DFT results

[HISS] Cu2Pd3Ni3Pt4 [I4/mmm, #139]: calculated band gap = 0.00 eV
[LDA] Zr4Pb3CaO12 [P1, #1], neutral Zr-site vacancy (site 3 of 4), 40-site supercell: calculated gap between filled and empty levels = 1.458 eV